DFT results

[PBEsol] MgTl2MnF6 [#225], chlorine-on-fluorine substitution (Cl_F), substituted fraction x = 1/18: total spin magnetic moment of the cell = 15 Bohr magnetons, maximum spin magnetic moment on a single atom = 4.366 Bohr magnetons
[PBEsol] monoclinic wolframite ScNbO4, molybdenum-on-niobium substitution (Mo_Nb), substituted fraction x = 1/4: total spin magnetic moment of the cell = 1 Bohr magnetons, maximum spin magnetic moment on a single atom = 0.488 Bohr magnetons
[PBEsol] Fe2ZrO5 [#63], neutral zirconium antisite on the iron site (Zr_Fe), 48-atom simulation cell (remark: doubtful: the moment doesn't fit the electron count, so bands are partly filled on this k-mesh): total spin magnetic moment of the cell = 4.529 Bohr magnetons, maximum spin magnetic moment on a single atom = 3.689 Bohr magnetons
[B3PW91] TiSi7C8 [#156], nitrogen-on-carbon substitution (N_C) (site 4 of 8), with 12.5% nitrogen (remark: doubtful): total spin magnetic moment of the cell = 0.040 Bohr magnetons, maximum spin magnetic moment on a single atom = 0.034 Bohr magnetons